Simulation summary

| compound | space group | case | theory | B0 [GPa] |
|---|---|---|---|---|
| Cd5Hg3S8 | P3m1 | - | Stillinger-Weber (force field) | 64 |
| Cs2LaRuO6 | Fm-3m | - | GGA-PBEsol | 113 |
| MgZnSe2 | P-6m2 | - | GGA-PBEsol | 57 |
| cubic CSe2 | Pa-3, #205 | - | HSE06+D3 | 3 |
| tetragonal Pd4MnNi4 | I4/mmm, #139 | - | SevenNet-0 (machine-learned potential) | 151 |
| monoclinic In5N3As2 | C2, #5 | - | GGA-PBEsol | 92 |
| orthorhombic Y2S2Se | Immm, #71 | at the lattice parameters of Bi2S2Se | r²SCAN | 38 |
| rhombohedral BaAg2Si | R3m, #160 | - | MACE-MPA-0 (machine-learned potential) | 41 |